Calculated properties

r2SCAN+rVV10 gives CuTc2O8 (P-1) a stiffness coefficient c45 of 2.9 GPa, a stiffness coefficient c46 of 2.3 GPa and a stiffness coefficient c56 of 7.1 GPa. r2SCAN gives Ca8Ga2Sn (C2/m) a stiffness coefficient c44 of 26.0 GPa, a stiffness coefficient c55 of 8.0 GPa, a stiffness coefficient c66 of 24.6 GPa, a stiffness coefficient c15 of -6.6 GPa, a stiffness coefficient c25 of -0.3 GPa and a stiffness coefficient c35 of -1.6 GPa. r2SCAN gives Ba8In2Sn (C2/m) a stiffness coefficient c11 of 24.7 GPa, a stiffness coefficient c12 of 8.4 GPa, a stiffness coefficient c13 of 8.1 GPa, a stiffness coefficient c22 of 32.3 GPa, a stiffness coefficient c23 of 10.4 GPa and a stiffness coefficient c33 of 27.3 GPa. r2SCAN+rVV10 gives BaCaMnS3 (Cmcm) (remark: elastically unstable) a stiffness coefficient c44 of -3.1 GPa, a stiffness coefficient c55 of 33.6 GPa and a stiffness coefficient c66 of 39.2 GPa. r2SCAN+rVV10 predicts that C12H16Br2N2Na2O7S2 (C2) has a stiffness coefficient c11 of 25.5 GPa, a stiffness coefficient c12 of 8.9 GPa, a stiffness coefficient c13 of 7.2 GPa, a stiffness coefficient c22 of 31.4 GPa, a stiffness coefficient c23 of 13.8 GPa and a stiffness coefficient c33 of 21.2 GPa. r2SCAN predicts that Sr2ZnRuO5 (Cmc2_1) has a stiffness coefficient c44 of 58.9 GPa, a stiffness coefficient c55 of 50.8 GPa and a stiffness coefficient c66 of 60.6 GPa. r2SCAN gives Ca2(CN2)F2 (P-3m1) a stiffness coefficient c11 of 118 GPa, a stiffness coefficient c12 of 49.0 GPa, a stiffness coefficient c13 of 61.7 GPa, a stiffness coefficient c33 of 160 GPa, a stiffness coefficient c44 of 8.0 GPa and a stiffness coefficient c14 of -2.6 GPa. r2SCAN predicts that Tb4PdGa12 (Im-3m) has a stiffness coefficient c11 of 164 GPa, a stiffness coefficient c12 of 48.7 GPa and a stiffness coefficient c44 of 61.5 GPa. r2SCAN+rVV10 gives La3Au3Sb4 (I-43d) a stiffness coefficient c11 of 136 GPa, a stiffness coefficient c12 of 54.9 GPa and a stiffness coefficient c44 of 44.1 GPa. r2SCAN gives YRuPdSi2 (I-4m2) a stiffness coefficient c11 of 258 GPa, a stiffness coefficient c12 of 126 GPa, a stiffness coefficient c13 of 97.0 GPa, a stiffness coefficient c33 of 265 GPa, a stiffness coefficient c44 of 92.9 GPa and a stiffness coefficient c66 of 126 GPa. r2SCAN gives ZrNiIr2 (P4/mmm) a stiffness coefficient c11 of 388 GPa, a stiffness coefficient c12 of 168 GPa, a stiffness coefficient c13 of 197 GPa, a stiffness coefficient c33 of 367 GPa, a stiffness coefficient c44 of 156 GPa and a stiffness coefficient c66 of 171 GPa. r2SCAN gives CaPdAs2 (Cmcm) a stiffness coefficient c44 of 1.4 GPa, a stiffness coefficient c55 of 74.9 GPa and a stiffness coefficient c66 of 9.5 GPa.